Computed values

| Compound | System | Functional | Remark | C_Q (e²qQ/h) of ⁶⁷Zn [MHz] | Quadrupole asymmetry parameter η |
|---|---|---|---|---|---|
| amorphous InGaZnO4 | Zn atom (neighbours O at 1.94, 1.99 and 2.12 Å; H at 1.54 Å; nearest metal Zn at 3.05 Å; 1.54 Å from the defect) at an O vacancy holding one H (charge -1; as H on metal; the missing O was bonded to 2 Ga and 2 Zn; nearest metals Zn at 2.0 Å, Ga at 2.0 Å, Zn at 2.0 Å, Ga at 2.4 Å and Zn at 3.3 Å) | LAK on r2SCAN geometries | such values missed their lab check; a learned potential made the glass; metals trap two of the electrons, and in HSE06 such forms are almost never as stable as charge +1 | -30.6 | 0.72 |